* NiSi (No. 62), substrate-free layer, 1.11 nm thick, parallel to the (001) plane, slab of 16 atomic layers cleaved to leave Si 0.59 Å above the underlying Ni plane on each face, upper face carrying an ordered array of 5.9 Cl adatoms per nm²: r²SCAN (remark: not checked against measurements) adsorption energy per Cl atom relative to ½ Cl₂ (negative = bound, no ZPE) -2.44 eV
* Os (No. 194), substrate-free layer, 0.65 nm thick, parallel to the (0001) plane, 3 atomic planes, ordered array of 7.7 Cl adatoms per nm² on the upper surface: RPBE on rescaled r2SCAN geometries (remark: not checked against measurements; the adsorbed atoms are so close that they probably repel and overlap) adsorption energy per Cl atom relative to ½ Cl₂ (negative = bound, no ZPE) -1.11 eV